DFT results

rhombohedral AsBGaP (R3m)
functional: PBEsol
volume per atom: 17 Å³ per atom

cubic WNi7 intermetallic (Fm-3m), uniaxial [111] strain of +1.6%
functional: MEAM (force field)
volume per atom: 12 Å³ per atom

hexagonal RuSeTeTi6 (P-6)
functional: r2SCAN-L
volume per atom: 17 Å³ per atom

hexagonal ZrSn2 intermetallic (P6422)
functional: PBEsol
volume per atom: 22 Å³ per atom